Simulation summary

| formula | system | theory | remark | core-level Ir 4f7/2 binding energy (from the Fermi level, calibrated to one measured line) [eV] | core-level Ir 4f7/2 binding-energy shift (relative to the substrate's own line) [eV] |
|---|---|---|---|---|---|
| Ir(111), with a quarter layer of O in fcc hollows (2×2) | surface Ir atom (bonded to 9 Ir, and to F of the adsorbate; 1.2 Å below the adsorbate-free surface's top heavy atom; one of 2 alike) beside reacted F2 (split into 2 × F (on Ir)), coverage 0.98 per nm² | PBEsol ΔSCF on r2SCAN+rVV10 geometries | its lab check passed, but had no case like this; other products may be lower | 60.85 | 0.04 |